Calculated properties

| Compound | System | Functional | Remark | Result |
|---|---|---|---|---|
| Ga₂O₃ with an amorphous structure | Ga atom (bonded to 5 O; 3.79 Å from the defect) at an O vacancy holding two H (charge +2; as one H on metal and a hydroxyl; the missing O was bonded to 4 Ga; nearest metals Ga at 1.8 Å, Ga at 2.1 Å, Ga at 2.2 Å, Ga at 2.4 Å and Ga at 3.3 Å) | DFT-r2SCAN | such values missed their lab check; a learned potential made the glass | gallium-71 quadrupolar coupling C_Q 16.4 MHz; quadrupolar asymmetry parameter η_Q 0.27 |
| amorphous InGaZnO4 | Ga atom (bonded to 5 O; to 4 O without the defect; 2.56 Å from the defect) at an O vacancy holding two H (charge +2; as one H on metal and a hydroxyl; the missing O was bonded to 1 In and 2 Ga; nearest metals Ga at 1.9 Å, Ga at 2.1 Å, In at 2.3 Å, Zn at 2.9 Å and Zn at 3.1 Å) | HSE06 on r2SCAN geometries | such values missed their lab check; a learned potential made the glass; includes a lasting rearrangement of the glass | gallium-71 quadrupolar coupling C_Q -29.9 MHz |
| a-InGaZnO (In:Ga:Zn = 2:2:1) | Ga atom (bonded to 6 O at 1.90 to 2.13 Å), non-defective cell, melt-quench realization 8 | HSE06 on r2SCAN geometries | such values missed their lab check; a learned potential made the glass | gallium-71 quadrupolar coupling C_Q -16.1 MHz |
| a-InGaZnO (In:Ga:Zn = 1:3:2) | Ga atom (bonded to 4 O; 3.80 Å from the defect) at interstitial H (charge -1; as a hydroxyl; nearest metals Ga at 2.4 Å, Zn at 2.6 Å, In at 2.9 Å, Zn at 3.0 Å and Zn at 3.0 Å) | LAK on r2SCAN geometries | such values missed their lab check; a learned potential made the glass; metals trap two of the electrons, and in HSE06 such forms are almost never as stable as charge +1; includes a lasting rearrangement of the glass | gallium-71 quadrupolar coupling C_Q -13.6 MHz |